Calculated properties

Task: estimate the hybrid DFT (HSE06) result for a complex of O-site Cl and O-site F in m-ZrO$_{2}$ (charge -1, spin 1/2, on the O site with 3 Zr at a mean 2.09 Å and the O site with 3 Zr at a mean 2.09 Å, about C1 symmetry, nucleus: Zr with 6 O at 2.09 to 2.37 Å and 1 Cl at 2.49 Å, with the most spin) (remark: hardly checked against measurements for such a metal; this charge is never the stable one; the orbital term is left out, and may be large; the isotropic part lacks core polarization).
Answer: axial hyperfine parameter b of ⁹¹Zr (defined by A∥ = a + 2b) -11.3 MHz